Fr3CsCuBr3 (Amm2, orthorhombic)
functional: r²SCAN
CBM effective mass: 0.59 mₑ

Ta2SiP3 (P-4m2, tetragonal)
functional: RPA@r2SCAN
remark: doubtful: it includes the strain energy of another functional's geometry
ΔHf: -0.6 eV/atom

RbNa2SbO4 (I-42m, tetragonal)
functional: DFT-LDA
remark: without LO-TO splitting
top zone-centre optical mode: 721 1/cm

MnCu8 (I4/mmm), on the lattice of MnPt8
functional: r²SCAN
softest optical mode frequency at q = 0 (negative if unstable): 67.44 1/cm

BeZnTe2 (P-4m2, tetragonal)
functional: r²SCAN
ρ: 5.357 g/cc
average nearest-neighbor distance ⟨dNN⟩: 2.518 Å
average bond length from Zn to its 4 closest atoms: 2.622 Å
average bond length from Be to its 4 closest atoms: 2.483 Å

SrAgI3Br3 (P1)
functional: GGA-PBEsol
ρ: 4.248 g/cc
average nearest-neighbor distance ⟨dNN⟩: 2.708 Å
cell length a: 4.594 Å
b: 7.429 Å
unit cell dimension c: 9.522 Å
average Br nearest-neighbor distance: 2.632 Å

Zn3S2Se (Cmc21, orthorhombic)
functional: HSE
computed electronic band gap: 3.1 eV

Ta2V2CN3 (Pmm2, orthorhombic)
functional: r²SCAN
dimensionless electron–phonon coupling λel-ph: 0.444
electron mean free path λ (300 K): 4.408 nm

Sr2AsI (R-3m, rhombohedral), +3% uniaxial strain along [1-100]
functional: evGW0@r2SCAN
computed electronic band gap: 2.6 eV

CaAl2Se4 (Cccm)
functional: DFT-LDA
computed direct band gap: 2.773 eV

MoVSe4 (P-6m2, hexagonal), on the lattice of MoVS4
functional: HSE
remark: doubtful
computed electronic band gap: 0.4 eV

Ga3N2As (P3m1, trigonal)
functional: PET-OMAD-S (machine-learned potential)
softest optical mode frequency at q = 0 (negative if unstable): 71.48 1/cm

Ti2TaSb (P4/mmm, tetragonal)
functional: DFT-LDA
computed electronic band gap: 0.0 eV

Cu5Si (R32, rhombohedral)
functional: HSE
volume per atom: 12 Å³/atom

In2Ga3PAs4 (R3m, rhombohedral)
functional: r²SCAN
ΔHf: -0.4 eV/atom

SrMg2S3 (P-3m1)
functional: OFR2
ΔHf: -1.7 eV/atom